When Cl on O's site next to Mg on Zr's site in monoclinic ZrO2 (space group P21/c) (charge 0, spin 1/2, on the O site with 3 Zr at a mean 2.09 Å, about C1 symmetry) is calculated with PBEsol on HSE06 geometries (remark: this charge is never the stable one), the total spin population on the Cl atoms is 0.13 electrons, the total spin population on the Mg atoms is 0.00 electrons, the total spin population on the O atoms is 0.89 electrons and the total spin population on the Zr atoms is -0.02 electrons.